DFT results

Formula	Symmetry	System	Method	Average distance d_avg from Ti to the 6 nearest atoms [Å]
Ti4TeSSe6	#6	-	r2SCAN+D3(BJ)	2.559
ZrTiCl4Br4	P2	1 + 1 superlattice	HSE06+D3	2.419